First-principles data

Calculations on a sheet of SnBiSbS4 with DFT-LDA (remark: doubtful) yield a VBM depth below vacuum of 6.1 eV.
With rSCAN, we obtain for a 2D sheet of GeSb$_{2}$Te$_{4}$ (GST-124) (+0.5% uniaxial strain in its plane, at right angles to a shortest lattice vector) (remark: doubtful) a VBM depth below vacuum of 4.7 eV.
Calculations on a 2D sheet of MoS$_{2}$ (molybdenum(IV) sulfide) (+1% uniaxial strain along a shortest lattice vector) with RPBE yield a VBM depth below vacuum of 5.8 eV.
With TPSS, we obtain for a 2D sheet of La$_{2}$GeBr$_{2}$ (+2.4% biaxial strain in its plane) a VBM depth below vacuum of 4.7 eV.
Calculations on a 2D sheet of Bi$_{4}$Te$_{3}$Se$_{3}$ (+0.75% biaxial strain in its plane) with HSE06@PBE yield a VBM depth below vacuum of 6.0 eV.
Calculations on a 2D sheet of GaTe (gallium monotelluride) (on the lattice of GaSe) with SCAN yield a VBM depth below vacuum of 4.5 eV.
With HSEsol, we obtain for a sheet of HfSnS4 (on the lattice of TiSnS4) a VBM depth below vacuum of 6.8 eV.
With SCAN, we obtain for a 2D sheet of SnO$_{2}$ (tin(IV) oxide) a VBM depth below vacuum of 8.7 eV.
With GGA-PBE, we obtain for a 2D sheet of InTe (indium(II) telluride) a VBM depth below vacuum of 5.4 eV.
Calculations on a 2D sheet of Sn$_{2}$SSe with DFT-LDA yield a VBM depth below vacuum of 4.4 eV.
Calculations on a 2D sheet of InGaTe$_{2}$ with r2SCAN meta-GGA (remark: doubtful) yield a VBM depth below vacuum of 5.6 eV.
With GGA-PBEsol, we obtain for a 2D sheet of Mo$_{2}$SSe$_{3}$ (+0.8% uniaxial strain along a shortest lattice vector) (remark: doubtful) a VBM depth below vacuum of 5.3 eV.
Calculations on a 2D sheet of WMo$_{3}$S$_{8}$ (+4.5% uniaxial strain along a shortest lattice vector) with GGA-PBE yield a VBM depth below vacuum of 5.7 eV.
Calculations on a sheet of PbSn3O4 with GGA-PBE (remark: doubtful) yield a VBM depth below vacuum of 5.2 eV.
With SCAN, we obtain for a 2D sheet of CdSnCl$_{6}$ a VBM depth below vacuum of 8.4 eV.
Calculations on a 2D sheet of SnGeS$_{2}$Se$_{2}$ with GGA-PBEsol (remark: doubtful) yield a VBM depth below vacuum of 5.8 eV.
With GGA-PBEsol, we obtain for a sheet of PbO (+0.5% biaxial strain in its plane) a VBM depth below vacuum of 4.7 eV.
Calculations on a sheet of WSeTe (+1.6% biaxial strain in its plane) with HSE06@PBE (remark: doubtful) yield a VBM depth below vacuum of 5.5 eV.
Calculations on a 2D sheet of MoO$_{2}$ (molybdenum(IV) oxide) with PBE0@PBE yield a VBM depth below vacuum of 7.3 eV.
With r2SCAN meta-GGA, we obtain for a 2D sheet of HSnPO$_{3}$ (+2.25% uniaxial strain in its plane, at right angles to a shortest lattice vector, other dimensions held) a VBM depth below vacuum of 6.4 eV.
With GGA-PBEsol, we obtain for a 2D sheet of SbNbC$_{2}$ (+2.4% uniaxial strain in its plane, at right angles to a shortest lattice vector, other dimensions held) (remark: doubtful) a VBM depth below vacuum of 5.8 eV.
With GGA-PBEsol, we obtain for a 2D sheet of BiI$_{3}$ (bismuth(III) iodide) a VBM depth below vacuum of 6.5 eV.
Calculations on a 2D sheet of ZrSn$_{3}$S$_{8}$ (+1.5% uniaxial strain in its plane, at right angles to a shortest lattice vector) with DFT-LDA yield a VBM depth below vacuum of 6.8 eV.
With GGA-PBE, we obtain for a 2D sheet of CoCl$_{2}$ (cobalt dichloride) (+1% uniaxial strain along a shortest lattice vector) a VBM depth below vacuum of 6.3 eV.
With LAK, we obtain for a 2D sheet of PbS (lead sulphide) (on the lattice of PbSe) a VBM depth below vacuum of 5.1 eV.
With GGA-PBE, we obtain for a 2D sheet of Sn$_{4}$S$_{5}$Se$_{3}$ (remark: doubtful) a VBM depth below vacuum of 5.9 eV.
With DFT-LDA, we obtain for a 2D sheet of PtSSe (remark: doubtful) a VBM depth below vacuum of 6.5 eV.
Calculations on a 2D sheet of TiSnF$_{8}$ (+2% biaxial strain in its plane) with LAK yield a VBM depth below vacuum of 11.3 eV.
Calculations on a 2D sheet of Bi$_{2}$OSe$_{2}$ with GGA-PBEsol yield a VBM depth below vacuum of 5.4 eV.
Calculations on a 2D sheet of ZrSe$_{2}$ (zirconium(IV) selenide) with optB88-vdW yield a VBM depth below vacuum of 5.9 eV.
With GGA-PBEsol, we obtain for a sheet of GaS a VBM depth below vacuum of 6.2 eV.
Calculations on a 2D sheet of WMoS$_{4}$ with GGA-PBE yield a VBM depth below vacuum of 5.8 eV.